Calculated properties

compound  symmetry  system  theory  lowest zone-center optical phonon frequency (negative if imaginary) [cm⁻¹]
Th3Ge2  P4/mbm, no. 127  (001) biaxial strain, ε = -0.75%  PBEsol  62.26